Calculated properties

compound, symmetry, case, method, average volume per atom [Å^3/atom]
A15 Mo3Sn, -, "biaxial ε∥ = -1.6%, (110) plane", DFT-HSE06, 16.0
AgBi4LaS8, "R3m, No. 160", -, DFT-HSE06, 29.0